When an In atom (neighbours O at 2.00, 2.06, 2.14, 2.16 and 2.40 Å; nearest metal In at 3.04 Å; 2.34 Å from the defect) at an O vacancy (charge +2; the missing O was bonded to 1 In, 1 Ga and 2 Zn; nearest metals In at 2.3 Å, Zn at 2.4 Å, Zn at 2.5 Å, Ga at 3.1 Å and Zn at 3.2 Å) in a-InGaZnO (In:Ga:Zn = 4:1:1) is calculated with DFT-r2SCAN (remark: such values missed their lab check, which had only other elements; a learned potential made the glass; includes a lasting rearrangement of the glass), the ¹¹⁵In quadrupolar coupling constant C_Q is -386 MHz and the asymmetry parameter η of the electric field gradient tensor is 0.76. When an In atom (bonded to 6 O at 2.06 to 2.34 Å) in amorphous In-Zn oxide (In:Zn = 1:1) (defect-free, quenched sample 3) is calculated with DFT-r2SCAN (remark: such values missed their lab check, which had only other elements; a learned potential made the glass), the ¹¹⁵In quadrupolar coupling constant C_Q is -268 MHz and the asymmetry parameter η of the electric field gradient tensor is 0.38. When an In atom (bonded to 5 O; to 6 O without the defect; 2.61 Å from the defect) at an O vacancy holding two H (charge 0; as two H on metals; the missing O was bonded to 3 In and 1 Zn; nearest metals In at 1.9 Å, In at 2.5 Å, In at 2.5 Å, Zn at 2.6 Å and In at 3.6 Å) in a-InGaZnO (In:Ga:Zn = 5:1:3) is calculated with LAK on r2SCAN geometries (remark: such values missed their lab check, which had only other elements; a learned potential made the glass), the ¹¹⁵In quadrupolar coupling constant C_Q is -271 MHz. When an In atom (bonded to 5 O; 3.29 Å from the defect) at an O vacancy holding one H (charge -1; as H on metal; the missing O was bonded to 1 In, 1 Ga and 1 Zn; nearest metals In at 1.8 Å, Zn at 1.9 Å, Ga at 2.1 Å, In at 2.7 Å and In at 3.5 Å) in amorphous InGaZnO4 is calculated with DFT-r2SCAN (remark: such values missed their lab check, which had only other elements; a learned potential made the glass; it may ionize in a larger cell; metals trap two of the electrons, and in HSE06 such forms are almost never as stable as charge +1), the ¹¹⁵In quadrupolar coupling constant C_Q is -172 MHz and the asymmetry parameter η of the electric field gradient tensor is 0.72. When an In atom (bonded to 6 O at 2.05 to 2.42 Å) in In-Zn-O in the amorphous phase (In:Zn at. ratio 2:1) (no defects, quench #1) is calculated with LAK on r2SCAN geometries (remark: such values missed their lab check, which had only other elements; a learned potential made the glass), the ¹¹⁵In quadrupolar coupling constant C_Q is -326 MHz. When an In atom (bonded to 5 O and 1 H; to 6 O without the defect; 1.85 Å from the defect) at an O vacancy holding two H (charge 0; as two H on metals; the missing O was bonded to 1 In and 3 Zn; nearest metals Zn at 1.9 Å, Zn at 1.9 Å, In at 2.1 Å, Zn at 2.2 Å and In at 3.6 Å) in amorphous In-Ga-Zn oxide (In:Ga:Zn = 5:1:6) is calculated with HSE06 on r2SCAN geometries (remark: such values missed their lab check, which had only other elements; a learned potential made the glass), the ¹¹⁵In quadrupolar coupling constant C_Q is 111 MHz. We ran DFT-r2SCAN on an In atom (bonded to 5 O; 2.80 Å from the defect) at interstitial H (charge -1; as a hydroxyl; nearest metals Ga at 2.4 Å, In at 2.7 Å, In at 2.8 Å, In at 2.8 Å and In at 3.2 Å) in In-Ga-O in the amorphous phase (In:Ga at. ratio 2:1) (remark: such values missed their lab check, which had only other elements; a learned potential made the glass; it may ionize in a larger cell; metals trap two of the electrons, and in HSE06 such forms are almost never as stable as charge +1) and found that its ¹¹⁵In quadrupolar coupling constant C_Q is -126 MHz and its asymmetry parameter η of the electric field gradient tensor is 0.55. We ran LAK on r2SCAN geometries on an In atom (bonded to 6 O; 3.55 Å from the defect) at an O vacancy holding one H (charge +1; as H on metal; the missing O was bonded to 2 In and 1 Ga; nearest metals In at 1.8 Å, In at 2.0 Å, Ga at 2.8 Å, In at 3.6 Å and Ga at 3.7 Å) in amorphous In-Ga oxide (In:Ga = 1:1) (remark: such values missed their lab check, which had only other elements; a learned potential made the glass; includes a lasting rearrangement of the glass) and found that its ¹¹⁵In quadrupolar coupling constant C_Q is -128 MHz. When an In atom (bonded to 6 O; to 5 O without the defect; 2.89 Å from the defect) at interstitial H (charge +1; as a hydroxyl; nearest metals Ga at 2.5 Å, Ga at 2.6 Å, In at 2.9 Å, In at 3.3 Å and Zn at 3.5 Å) in a-InGaZnO (In:Ga:Zn = 1:3:2) is calculated with HSE06 on r2SCAN geometries (remark: such values missed their lab check, which had only other elements; a learned potential made the glass), the ¹¹⁵In quadrupolar coupling constant C_Q is -272 MHz. When an In atom (bonded to 6 O; to 5 O without the defect; 2.67 Å from the defect) at interstitial H (charge +1; as a hydroxyl; nearest metals In at 2.6 Å, In at 2.7 Å, In at 2.8 Å, In at 2.9 Å and In at 3.0 Å) in In-Ga-O in the amorphous phase (In:Ga at. ratio 3:1) is calculated with DFT-r2SCAN (remark: such values missed their lab check, which had only other elements; a learned potential made the glass; includes a lasting rearrangement of the glass), the ¹¹⁵In quadrupolar coupling constant C_Q is -185 MHz and the asymmetry parameter η of the electric field gradient tensor is 0.55. When an In atom (neighbours O at 2.10, 2.14, 2.20 and 2.28 Å; H at 1.81 Å; nearest metal Zn at 2.92 Å; 1.81 Å from the defect) at interstitial H (charge -1; as H on metal; nearest metals In at 1.8 Å, Ga at 1.9 Å, In at 2.8 Å, In at 3.0 Å and In at 3.2 Å) in a-InGaZnO (In:Ga:Zn = 3:1:1) is calculated with LAK on r2SCAN geometries (remark: such values missed their lab check, which had only other elements; a learned potential made the glass; usually not the lowest form at this charge), the ¹¹⁵In quadrupolar coupling constant C_Q is -315 MHz and the asymmetry parameter η of the electric field gradient tensor is 0.30. When an In atom (bonded to 5 O; to 6 O without the defect; 3.49 Å from the defect) at an O vacancy holding two H (charge 0; as two H on metals; the missing O was bonded to 1 In, 1 Ga and 2 Zn; nearest metals Zn at 1.9 Å, Ga at 1.9 Å, Zn at 2.2 Å, In at 2.8 Å and Ga at 3.4 Å) in amorphous In-Ga-Zn oxide (In:Ga:Zn = 3:1:2) is calculated with LAK on r2SCAN geometries (remark: such values missed their lab check, which had only other elements; a learned potential made the glass), the ¹¹⁵In quadrupolar coupling constant C_Q is 319 MHz. When an In atom (bonded to 6 O; to 5 O without the defect; 3.78 Å from the defect) at interstitial H (charge +1; as a hydroxyl; nearest metals Ga at 2.4 Å, In at 2.6 Å, In at 2.7 Å, In at 3.0 Å and Ga at 3.3 Å) in a-InGaZnO (In:Ga:Zn = 2:2:1) is calculated with DFT-r2SCAN (remark: such values missed their lab check, which had only other elements; a learned potential made the glass; includes a lasting rearrangement of the glass), the ¹¹⁵In quadrupolar coupling constant C_Q is -246 MHz and the asymmetry parameter η of the electric field gradient tensor is 0.10. When an In atom (with a share of the trapped electrons; neighbours O at 2.14, 2.17, 2.28, 2.37 and 2.40 Å; nearest metal In at 2.81 Å; 2.97 Å from the defect) at interstitial H (charge -1; as a hydroxyl; nearest metals Zn at 2.3 Å, Zn at 2.4 Å, Ga at 2.5 Å, In at 2.7 Å and In at 3.0 Å) in amorphous In-Ga-Zn oxide (In:Ga:Zn = 1:2:1) is calculated with LAK on r2SCAN geometries (remark: such values missed their lab check, which had only other elements; a learned potential made the glass; metals trap two of the electrons, and in HSE06 such forms are almost never as stable as charge +1), the ¹¹⁵In quadrupolar coupling constant C_Q is -274 MHz and the asymmetry parameter η of the electric field gradient tensor is 0.68. When an In atom (bonded to 6 O at 2.08 to 2.58 Å) in amorphous In-Ga-Zn oxide (In:Ga:Zn = 4:2:3) (defect-free, quenched sample 3) is calculated with r2SCAN with semicore states (remark: such values missed their lab check, which had only other elements; a learned potential made the glass), the ¹¹⁵In quadrupolar coupling constant C_Q is -135 MHz. We ran LAK on r2SCAN geometries on an In atom (bonded to 5 O and 1 H; to 5 O without the defect; 2.44 Å from the defect) at interstitial H (charge -1; as H on metal; nearest metals Ga at 1.6 Å, In at 2.4 Å, Zn at 2.9 Å, Ga at 2.9 Å and Ga at 3.0 Å) in a-InGaZnO (In:Ga:Zn = 1:3:6) (remark: such values missed their lab check, which had only other elements; a learned potential made the glass; usually not the lowest form at this charge) and found that its ¹¹⁵In quadrupolar coupling constant C_Q is 301 MHz. When an In atom (bonded to 5 O and 1 H; to 5 O without the defect; 1.97 Å from the defect) at interstitial H (charge -1; as H on metal; nearest metals Zn at 1.8 Å, In at 2.0 Å, In at 2.1 Å, Zn at 3.2 Å and In at 3.3 Å) in a-InGaZnO (In:Ga:Zn = 10:1:1) is calculated with HSE06 on r2SCAN geometries (remark: such values missed their lab check, which had only other elements; a learned potential made the glass; usually not the lowest form at this charge), the ¹¹⁵In quadrupolar coupling constant C_Q is 237 MHz. When an In atom (bonded to 6 O at 2.12 to 2.39 Å) in In-Zn-O in the amorphous phase (In:Zn at. ratio 5:1) (no defects, quench #2) is calculated with r2SCAN with semicore states (remark: such values missed their lab check, which had only other elements; a learned potential made the glass), the ¹¹⁵In quadrupolar coupling constant C_Q is 242 MHz. When an In atom (bonded to 5 O; 2.36 Å from the defect) at an O vacancy (charge +2; the missing O was bonded to 1 In, 1 Ga and 2 Zn; nearest metals Zn at 1.9 Å, In at 2.4 Å, Zn at 2.8 Å, Ga at 2.8 Å and Ga at 3.6 Å) in a-InGaZnO (In:Ga:Zn = 2:1:1) is calculated with LAK on r2SCAN geometries (remark: such values missed their lab check, which had only other elements; a learned potential made the glass; includes a lasting rearrangement of the glass; the sign means little, as η is near 1), the ¹¹⁵In quadrupolar coupling constant C_Q is 245 MHz. We ran LAK on r2SCAN geometries on an In atom (bonded to 6 O; 3.68 Å from the defect) at interstitial H (charge -1; as a hydroxyl; nearest metals In at 2.6 Å, In at 2.7 Å, In at 3.0 Å, In at 3.1 Å and In at 3.2 Å) in amorphous In2O3 (remark: such values missed their lab check, which had only other elements; a learned potential made the glass; it may ionize in a larger cell; metals trap two of the electrons, and in HSE06 such forms are almost never as stable as charge +1; includes a lasting rearrangement of the glass; the sign means little, as η is near 1) and found that its ¹¹⁵In quadrupolar coupling constant C_Q is 149 MHz. When an In atom (with a share of the trapped electrons; neighbours O at 2.17, 2.19, 2.28, 2.28 and 2.41 Å; nearest metal Zn at 2.83 Å; 2.04 Å from the defect) at an O vacancy (charge 0; the missing O was bonded to 2 In and 3 Zn; nearest metals Zn at 2.0 Å, In at 2.0 Å, Zn at 2.1 Å, In at 2.2 Å and Zn at 2.5 Å) in amorphous In-Zn oxide (In:Zn = 1:2) is calculated with HSE06 on r2SCAN geometries (remark: such values missed their lab check, which had only other elements; a learned potential made the glass; it may ionize in a larger cell), the ¹¹⁵In quadrupolar coupling constant C_Q is -213 MHz and the asymmetry parameter η of the electric field gradient tensor is 0.79. When an In atom (bonded to 5 O at 2.09 to 2.17 Å) in In-Ga-O in the amorphous phase (In:Ga at. ratio 1:2) (no defects, quench #2) is calculated with DFT-r2SCAN (remark: such values missed their lab check, which had only other elements; a learned potential made the glass), the ¹¹⁵In quadrupolar coupling constant C_Q is 123 MHz and the asymmetry parameter η of the electric field gradient tensor is 0.53.